Computed values

* MgIn7La4Pt2Li2 (P1, No. 1), (001)-plane biaxial strain: -1.5%, cell clamped out of plane: HSE06 density of electronic states g(E) within roughly 0.4 eV on either side of the Fermi level 0.504 states/eV per atom